Computed values

Within r²SCAN, Ag2SiSTe2 (Cmc21) (remark: without LO-TO splitting) is found to have a highest Γ-point phonon frequency of 428 cm⁻¹.
ScZrRuRh (F-43m, cubic) was studied in DFT-LDA (remark: without LO-TO splitting), where its highest Γ-point phonon frequency equals 257 cm⁻¹.
Within PET-OMat-S (machine-learned potential), Mn2InC2 (Cmmm, orthorhombic) (remark: not the ground state; without LO-TO splitting) is found to have a highest Γ-point phonon frequency of 892 cm⁻¹.
ilmenite-type CoVO3 (R-3, rhombohedral) was studied in PET-OMat-S (machine-learned potential) (remark: without LO-TO splitting), where its highest Γ-point phonon frequency equals 619 cm⁻¹.